DFT results

We ran LAK on r2SCAN geometries on an O atom (bonded to 2 In and 1 Ga at 1.82 to 2.31 Å) in low-density a-InGaZnO₄ model with ρ = 4.75 g·cm⁻³ (pristine structure from quench run 1) (remark: such values missed their lab check; a learned potential made the glass) and found that its quadrupole coupling C_Q of ¹⁷O is 4.35 MHz.
When an O atom (bonded to 1 In, 2 Ga and 1 Zn; to 1 In, 1 Ga and 1 Zn without the defect; 3.85 Å from the defect) at an O vacancy (charge +2; the missing O was bonded to 1 In and 2 Ga; nearest metals Ga at 2.2 Å, In at 2.6 Å, Ga at 3.0 Å, Zn at 3.4 Å and In at 3.5 Å) in In-Ga-Zn oxide (amorphous, 1:3:2 metal atomic ratio) is calculated with HSE06 on r2SCAN geometries (remark: such values missed their lab check; a learned potential made the glass; includes a lasting rearrangement of the glass; the sign means little, as η is near 1), the quadrupole coupling C_Q of ¹⁷O is 2.29 MHz.